{"compound": "WO3", "space_group": "P21/c", "system": "Pt_i", "method": "r²SCAN", "nearest-neighbour Pt–O distance, charge state +6 [angstrom]": 1.95, "nearest-neighbour Pt–O distance, charge state +5 [angstrom]": 1.97, "nearest-neighbour Pt–O distance, charge state +4 [angstrom]": 1.99, "nearest-neighbour Pt–O distance, charge state +2 [angstrom]": 1.98}
{"compound": "Dy2O3", "space_group": "Ia-3", "system": "Pt on Dy's site, on the 24d site with 6 O neighbours at a mean 2.28 Å", "method": "r²SCAN", "nearest-neighbour Pt–O distance, charge state 0 [angstrom]": 2.06, "magnitude of the Pt displacement from its lattice site for defect charge 0 [angstrom]": 0.15, "nearest-neighbour Pt–O distance, charge state -1 [angstrom]": 2.01, "magnitude of the Pt displacement from its lattice site for defect charge -1 [angstrom]": 0.85, "nearest-neighbour Pt–O distance, charge state -3 [angstrom]": 2.02, "magnitude of the Pt displacement from its lattice site for defect charge -3 [angstrom]": 1.31}